Task: estimate the r²SCAN+rVV10 result for Ni substituting for Ir in Fe3Ir (P4/mmm) (1 in 8).
Answer: density of states within about 0.4 eV of the Fermi level 0.475 states/eV per atom, spin polarisation near the Fermi level -38.61 %, net spin moment of the cell 76.27 μB and largest spin moment on one atom 3.085 μB

Task: estimate the DFT-PBEsol result for MgRh4Zn3 (R-3m).
Answer: volume 13.5 Å³ per atom

Q: What does PBEsol+DMFT give for monoclinic Rh$_{4}$Ni (C2/m, No. 12)?
A: The computed band gap is 0.00 eV.

Task: estimate the DFT-r2SCAN result for tetragonal ordered RbTl$_{2}$Ta$_{0.5}$Nb$_{0.5}$Se$_{4}$ (P$\bar{4}$2m, No. 111).
Answer: density 5.953 g/cm³, mean distance to the nearest neighbour 2.743 Å, lattice constant a 7.945 Å, lattice constant c 8.369 Å, mean distance from Nb to its 4 nearest neighbours 2.410 Å and mean distance from Ta to its 4 nearest neighbours 2.405 Å

Q: What does r²SCAN+SOC give for the (100) face of tetragonal MgLaGa$_{2}$Al (I$\bar{4}$m2, No. 119) (6.5 Å thick) (remark: doubtful: it includes the strain energy of another functional's geometry)?
A: The surface energy is 1.21 J/m².

Task: estimate the DFT-PBEsol result for the (10$\bar{1}$0) face of hexagonal HfNiGe (P6$_{3}$mc, No. 186) (7.0 Å thick).
Answer: work function 4.88 eV

Task: estimate the DFT-PBEsol result for the (100) face of monoclinic Ba$_{2}$CaB$_{2}$S$_{6}$ (C2/m, No. 12) (9.9 Å thick).
Answer: ionization energy 4.23 eV

Q: What does r²SCAN+rVV10 give for tetragonal Sc$_{2}$NiGa (P4/mmm, No. 123)?
A: The density of states within about 0.2 eV of the Fermi level is 0.541 states/eV per atom and the mean Fermi velocity is 4.265 10⁵ m/s.

As measured, MgTiO3 (geikielite, R-3) has a band gap of 3.7 eV.
Q: What does vdW-DF3-opt2 give for lithium niobate-type magnesium titanium trioxide?
A: The computed widest gap near the Fermi level is 3.430 eV and the computed gap between filled and empty levels is 3.430 eV.

Q: What does DFT-PBEsol give for a neutral La vacancy (VLa) in cubic La$_{3}$TlC (Pm$\bar{3}$m, No. 221) (vs. pure elements, 35 atoms/cell)?
A: The formation energy is 2.05 eV.

Task: estimate the HSEsol result for the (100) face of monoclinic LaAuO$_{3}$ (P2$_{1}$/m, No. 11) (11.4 Å thick).
Answer: ionization energy 5.25 eV

Task: estimate the DFT (LDA) result for monoclinic GeSSe (P2$_{1}$/c, No. 14).
Answer: electron effective mass 0.69 electron masses